Calculated properties

| crystal | system | functional | remark | percentage contribution of tungsten to the conduction band minimum (CBM) [%] | CBM spin splitting (minority − majority) [eV] |
|---|---|---|---|---|---|
| Zn₂SnO₄ (P₄₁₂₂) with substitutional W_Zn on 3.12% of Zn sites, 7.7×10²⁰ /cm³ | uncharged dopants in a regular array, each next to 6 oxygen atoms, r2SCAN lattice as before doping, point symmetry 2 at the dopant, SOC ignored | TASK on r2SCAN geometries | not checked against measurements | 2.9 | 0.018 |